Compound & Space group & System & Method & Work function φ [eV] \\
\hline
Nb4PBr & P4mm & (110) surface, 4.8 Å film & PBE & 4.11 \\
B32 LiZn(111) surface & - & slab thickness = 3.5 Å & LDA & 3.98 \\
NiCo$_{2}$Si$_{6}$ (nickel cobalt silicide) & P-3m1 & (11-20) surface plane, slab thickness = 3.8 Å & PBEsol & 4.78 \\
Cu$_{2}$MnSn intermetallic & Cmcm & (001) surface plane, slab thickness = 8.6 Å & r2SCAN & 4.34 \\